{"compound": "Mg6AgIn2", "space_group": "P-62m", "method": "r2SCAN", "Ag-site Vzz [×10²¹ V/m²]": 4.36, "ηQ(Ag)": 0.00, "In-site Vzz [×10²¹ V/m²]": 13.0, "ηQ(In)": 0.00, "modulus of the indium nuclear quadrupole coupling e²Qq/h [MHz]": 243, "highest In NQR frequency [MHz]": 40.5}